TiSi2 (space group Fddd), randomly placed Nb atoms on Ti sites, 9% of Ti sites, equivalent to 2.9 per 100 total lattice sites, no thermal vibrations, isotropic average / LDA + Kubo-Greenwood on PBEsol geometries (remark: the extrapolation to zero broadening is over 20% unsure; may be somewhat high, as the method gives the perfect crystal a resistivity too) / residual resistivity ρ0: 6.0 micro-ohm cm / residual resistivity per unit defect concentration: 2.1 μΩ cm per % of sites
wurtzite AlN (space group P63mc), Hf on Al's site next to Y on Al's site, in its lowest form at each charge / HSE06 (remark: its two charges lie on unlike sites or axes; not checked against measurements) / ε(+1/0) − E_VBM at ΔV/V = -1.5% (hydrostatic): 4.573 eV / ε(+1/0) − E_VBM at ΔV/V = +1.5% (hydrostatic): 4.492 eV / (+1/0) charge transition level above the VBM at -2% biaxial strain in the (001) plane: 4.636 eV / (+1/0) charge transition level above the VBM at +2% biaxial strain in the (001) plane: 4.377 eV / (+1/0) charge transition level above the VBM at -1% strain under uniaxial stress along [100], most favorable defect orientation: 4.548 eV / (+1/0) charge transition level above the VBM at +1% strain under uniaxial stress along [100], most favorable defect orientation: 4.497 eV
Al(N(CH3)2)I2 adsorbed on Al/Cu-terminated η2-CuAl(001) (axes b < c < a) / RPBE//rev-vdW-DF2 (remark: the same calculation in rev-vdW-DF2 missed its lab check) / adsorption energy (negative values indicate binding): -1.48 eV / formation energy relative to Al(s), CH4(g), NH3(g), HI(g) and H2(g): -1.29 eV
adsorbate-free β-Si3N4(10-10), etch step CH2F2(g) → CH2F (on 1 N) + F (on 1 Si), with the surface's N-Si parted (CH2F2 breaking its C-F bond), 1.32 nm² surface cell / HSE06-D3(BJ)//r2SCAN+rVV10 / computed gap between the highest occupied and lowest unoccupied levels of the thin slab before reaction, including surface states: 2.73 eV / slab HOMO energy vs. vacuum before the reaction step: -5.69 eV / E_LUMO (slab, before reaction, vs. vacuum): -2.96 eV / computed E_gap (thin slab, incl. surface states, TS): 1.58 eV / computed band gap of the thin slab with adsorbed products, including surface states: 3.00 eV
6-atom iron cluster on the (111) surface of iridium, lowest-energy geometry found, no chemical reaction with the support / RPBE (remark: the same calculation in r2SCAN+rVV10 missed its lab check; its magnetic state differs between methods) / −E_form per atom of the adsorbed cluster, relative to isolated adatoms (positive = stable): 0.17 eV / binding energy of one atom to the rest of the adsorbed cluster, relative to an isolated adatom (positive if bound): 0.31 eV / formation energy per atom relative to the bulk metal: 0.31 eV / E_bind per atom, free-atom reference (positive = stable): 3.96 eV / energy required to break up into separate 4- and 2-atom clusters on the surface: 0.59 eV / energy required to break up into separate 3- and 3-atom clusters on the surface: 0.66 eV
non-crystalline SiO2 carrying 4.1 fluorine atoms per nm² of surface, Cl atom (bonded to Al) of intact adsorbed AlMe2Cl, coverage = 0.69/nm2 / PBEsol ΔSCF on r2SCAN+rVV10 geometries (remark: not checked against measurements; one small patch, and a learned potential made the glass; the surface is metastable, as it has a lower form; at best metastable, as a reacted form is lower) / Cl 2p3/2 CLS relative to Cl bonded to Al in gas-phase dimethylaluminium chloride: -0.96 eV
amorphous multicomponent oxide with In, Ga and Zn cations in a mole ratio of 1:1:2, O atom (bonded to 1 In, 1 Ga and 1 Zn; to 1 In, 1 Ga and 2 Zn without the defect; 2.45 Å from the defect) at an O vacancy (charge +2; the missing O was bonded to 2 In, 1 Ga and 1 Zn; nearest metals In at 2.3 Å, Zn at 2.5 Å, Ga at 2.8 Å, In at 2.8 Å and Ga at 3.0 Å) / r²SCAN (remark: such values missed their lab check; a learned potential made the glass) / ¹⁷O quadrupolar coupling constant C_Q: 4.97 MHz / η (EFG): 0.42
ordered Hf0.5Zr0.5O2 (space group Pc), pair made of the oxygen self-interstitial and silicon incorporated on the hafnium sublattice, polar orthorhombic phase, Hf and Zr in alternate (001) planes, charge -1, spin 1/2, about C1 symmetry, nucleus: Zr with 8 O at 2.13 to 2.45 Å, 2.29 Å from the atom with the most spin / PBEsol on HSE06 geometries (remark: this charge is never the stable one; the isotropic part lacks core polarization) / b(⁹¹Zr) (axial hf coupling, A∥ = a + 2b): 0.47 MHz
interstitial O2 in a-InGaZnO4 (cooling rate 270 K/ps) / HSE06 (remark: a learned potential made the glass; not checked against measurements; it may sooner change its charge at most sites; a lower hop is often missed; one hop doesn't show how mobile it is) / scatter (one standard deviation) among sites beside voids of the barrier for the easiest single jump of O2 to another position in charge state 0: 1.52 eV
rutile SnO2 (space group P42/mnm), F on O's site next to N on O's site, charge +1, spin 1/2, about C2v symmetry, nucleus: O with 3 Sn at 2.01 to 2.06 Å, 3.27 Å from the atom with the most spin, mean of 2 alike / HSE06 / ¹⁷O Fermi contact term: 1.44 MHz / uniaxial hyperfine constant b of the oxygen-17 nucleus (A∥ = a + 2b): 0.20 MHz / CQ(¹⁷O): 6.39 MHz / quadrupole asymmetry parameter: 0.16 / Voronoi spin population of the atom: -0.003 electrons / l = 1 component of the spin population in the atom's PAW sphere: -0.002 electrons
Rh(100): cyclo[CH2CH2CH2CH2CH2CH2CHCH]* → cyclo[CH2CH2CH2CHCH2CH2CHCH]* + H* / optB88-vdW//rev-vdW-DF2 (remark: not checked against measurements) / reaction energy with each species adsorbed separately: 0.18 eV
reaction IrCl(CO)3* → IrCl(CO)2* + CO* on Si-terminated IrSi(011) (axes b < a < c) precovered with 7.6 CH3 per nm², surface cell area 1.57 nm² / r2SCAN+rVV10//rev-vdW-DF2 (remark: the same calculation in rev-vdW-DF2 missed its lab check on clean surfaces' barriers; an adsorbed state may be short-lived; the layer rearranges into a higher form than its reference, and a lower one may exist) / activation energy (Ea) relative to the adsorbed reactant state: 0.49 eV
W (space group Pm-3n), A15-type, sheared along [110] on the (001) plane, remaining stresses relaxed to zero / RPBE (remark: past the first instability in r2SCAN) / τ_true at shear strain γ = 28%: 19.2 GPa / τ_true at shear strain γ = 31.5%: 19.4 GPa / τ_true at shear strain γ = 35%: 20.1 GPa / τ_true at shear strain γ = 38.5%: 20.9 GPa / τ_true at shear strain γ = 42%: 21.3 GPa / τ_true at shear strain γ = 43.8%: 21.0 GPa
H12Si108 model of a-Si:H with 10% H, reaction Si-H + NH3 → Si-NH2 + H2 of one molecule with one Si-H bond, reacting bond 1.5 Å long, chosen for a low transition-state energy, attacked atom Si bonded to H (1.50 Å) and three Si (2.32, 2.36, 2.37 Å), leaving atom H bonded to 1 Si / r2SCAN+rVV10 (remark: this method missed its lab check on reaction energies; a learned potential made the glass; some cells of the glass have a lower form) / ΔEr (free gas + empty glass → reacted glass + free gaseous byproduct, < 0 if favorable): -0.34 eV
a single Zn adatom on monolayer 1T-SnS2 / rev-vdW-DF2 (remark: the same calculation in r2SCAN+rVV10 missed its lab check on metal adatoms) / energy of adsorption from the free atom (negative for stable adsorption): -0.925 eV
InP, copper incorporated on the indium sublattice, μ_tot(q = -1) = 1 μB, μ_tot(q = -2) = 0 μB / HSE06 / transition level ε(-2/-1) measured from the VBM: 0.67 eV / transition level ε(-2/-1) measured down from the CBM: 0.68 eV
single Co adatom on the Ta(110) surface alloy with 25 at.% Ag in the outermost layer / r2SCAN+rVV10 (remark: this method missed its lab check on metal adatoms; functionals disagree on its spin; the added element's arrangement is assumed) / energy of adsorption from the free atom (negative for stable adsorption): -4.233 eV
the reaction CoH(PF3)4* → Co(PF3)4* + H* on Si-terminated CoSi2(111) precovered with 16.1 Si per nm², 1.49 nm² cell / RPBE//rev-vdW-DF2 (remark: no saddle, and the path may rise further; the reactant is unbound in this method, so this means little) / E_max(proposed path) − E(adsorbed reactant): 0.56 eV
zinc-blende ZnS, palladium incorporated on the zinc sublattice / r²SCAN / QTAIM charge of the Pd atom with the defect in the +1 charge state: 0.55 e / QTAIM charge of the Pd atom with the defect in the 0 charge state: 0.46 e / QTAIM charge of the Pd atom with the defect in the -1 charge state: 0.27 e / QTAIM charge of the Pd atom with the defect in the -2 charge state: -0.04 e
zinc-blende SiGe (space group F-43m), Ta on Si's site, an ordered alloy, charge -1, spin 1, about Td symmetry, nucleus: Si with 4 Ge at 2.39 to 2.40 Å, 3.96 Å from the atom with the most spin, mean of 12 alike / DD-PBE0 on HSE06 geometries / Voronoi spin population of the atom: 0.019 electrons
amorphous multicomponent oxide with In, Ga and Zn cations in a mole ratio of 3:2:1, O atom (bonded to 2 In, 1 Ga and 1 Zn; 3.54 Å from the defect) at an O vacancy (charge 0; the missing O was bonded to 2 In, 1 Ga and 1 Zn; nearest metals In at 1.7 Å, Ga at 1.8 Å, Zn at 2.2 Å, In at 2.4 Å and In at 3.4 Å) / LAK on r2SCAN geometries (remark: such values missed their lab check; a learned potential made the glass) / ¹⁷O quadrupolar coupling constant C_Q: 2.56 MHz
an O vacancy near the interface of SiO2 on Si0.75Ge0.25(001) strained to Si, 0.4 Å into the amorphous SiO2 from interface 1 / HISS (remark: one site in one model; shallow levels aren't counted) / charge state stable throughout the band gap of Si0.75Ge0.25: 0.00 e
α-Al2O3 (space group R-3c), calcium incorporated on the aluminum sublattice, charge 0, spin 1/2, about C1 symmetry, nucleus: Al with 6 O at 1.80 to 2.03 Å, 1.96 Å from the atom with the most spin / PBEsol on HSE06 geometries (remark: the isotropic part lacks core polarization) / ²⁷Al isotropic hyperfine coupling constant: -11.4 MHz / ²⁷Al anisotropic hyperfine constant b (A∥ = a + 2b): -0.56 MHz
MoO2I2(a) → MoOI2(a) + O(a) on the Mo(321) surface with a preadsorbed boron density of 16.2 atoms/nm², surface cell area 1.11 nm² / rev-vdW-DF2 (remark: this method missed its lab check on clean surfaces' barriers; the saddle has no imaginary mode on a rigid slab; the surface itself rearranges; the search may have missed a lower arrangement of the layer) / Ea,app (from the gas-phase reactant): -2.81 eV / transition-state energy relative to that on the clean surface, both referenced to the gas phase: 4.06 eV
MgO, pair made of scandium incorporated on the magnesium sublattice and nitrogen incorporated on the oxygen sublattice, charge 0, atom: Sc with 1 N at 2.00 Å and 5 O at 2.14 to 2.22 Å, part of the defect / r2SCAN ΔSCF (remark: such values missed their lab check, which had only other elements) / Sc 2p core-level shift with respect to Sc_Mg in the +1 charge state: -1.53 eV / initial-state contribution to the Sc 2p core-level shift relative to substitutional Sc on the Mg site in charge state +1: -1.36 eV / final-state relaxation contribution to the Sc 2p BE shift (reference: Sc on the Mg sublattice at charge +1): -0.17 eV
amorphous multicomponent oxide with In, Ga and Zn cations in a mole ratio of 2:1:3, In atom (neighbours O at 2.06, 2.07, 2.12, 2.28 and 2.51 Å; nearest metal Ga at 2.90 Å; 4.53 Å from the defect) at an O vacancy with one H 2.9 Å away (charge 0; as H on metal; the missing O was bonded to 3 In; the metals nearest to the vacant site are In at 2.1 Å, In at 2.5 Å, In at 2.6 Å, Ga at 2.7 Å and Ga at 3.1 Å) / LAK on r2SCAN geometries (remark: a learned potential made the glass; the structure isn't a minimum in HSE06; it may ionize in a larger cell; this form is never the stable one in HSE06) / site-projected s spin magnetisation (PAW sphere): 0.002 electrons / p contribution to the atom's net spin in its projector augmented-wave (PAW) sphere: 0.000 electrons / d component of the site-projected spin magnetisation (PAW sphere): 0.000 electrons
Al(CH3O)I2(ads) → Al(CH3O)I(ads) + I(ads) on Al-terminated D023-ZrAl3(110) / rev-vdW-DF2 (remark: this method puts whole depositions too far uphill) / reaction energy with each species adsorbed separately: 0.01 eV
thermal ALD of NiAl on Al-terminated NiAl(100) from NiCp(NO), then AlH3(N(CH3)3), doses: 10 Pa for 2 s then 100 Pa for 10 s, with 5 s purges / a mean-field microkinetic model on r2SCAN+rVV10//rev-vdW-DF2 (worse than guessing on published processes) (remark: this model missed its lab check; growth from the precursor alone may be false; the precursor already loosens a ligand as it lands; the model has no sink for the precursor's carbon, so any that stays limits growth; saturation is unsure, as dense layers rebuild the surface; the cycles deposit an excess of the co-reactant's metal, with solid Al2O3 favoured; the co-reactant alone keeps depositing its own metal) / net per-cycle Al growth at 400 °C: 7e+06 atoms/nm² / net per-cycle Ni growth at 400 °C: 0.068 atoms/nm²
Co(acac)2 adsorbed on Co/Si-terminated CoSi(100) precovered with 5.1 CH3 per nm², 1.56 nm² cell, acac: acetylacetonate / optB88-vdW//rev-vdW-DF2 (remark: the same calculation in rev-vdW-DF2 missed its lab check on clean surfaces; it binds differently on the clean surface) / shift in adsorption energy vs. the clean surface (positive if weaker): 2.03 eV
GaN, pair made of a vacancy on the gallium sublattice and aluminum incorporated on the gallium sublattice, charge -1, C1 symmetry, local vibrational mode: the 3rd highest of 5, in a phonon gap / r²SCAN (remark: its lab check passed, but had no case like this) / harmonic wavenumber shift on replacing a nearby ¹⁴N with ¹⁵N: -2.7 cm^-1
interstitially incorporated Ir in amorphous Na2Si2O5, charge state +1, EF at midgap, averaged over the lowest-energy site of each cell / PBEsol on r2SCAN geometries (remark: not checked against measurements; a learned potential made the glass) / solution energy with bulk iridium as the reference state: 3.79 eV / insertion energy relative to an isolated Ir atom: -4.59 eV
thermal ALD of MoSi2 on Mo/Si-terminated tetragonal MoSi2(110) from Mo((CH3)3CN)2(N(CH3)2)2, then SiH3Cl, doses: 10 Pa for 2 s then 100 Pa for 10 s, with 5 s purges / a mean-field microkinetic model on rev-vdW-DF2 (worse than guessing on published processes) (remark: this model missed its lab check; growth from the precursor alone may be false; the model has no sink for the precursor's carbon, so any that stays limits growth; saturation is unsure, as dense layers rebuild the surface; no growth of MoSi2, with solid Si3N4 favoured; that may be false, as this functional puts deposition too far uphill) / net per-cycle Mo growth at 100 °C: 0.00 atoms/nm² / net per-cycle Si growth at 100 °C: 0.0055 atoms/nm² / net per-cycle Mo growth at 200 °C: 0.0055 atoms/nm² / net per-cycle Si growth at 200 °C: 0.011 atoms/nm² / net per-cycle Mo growth at 300 °C: 0.0056 atoms/nm² / net per-cycle Si growth at 300 °C: 0.011 atoms/nm²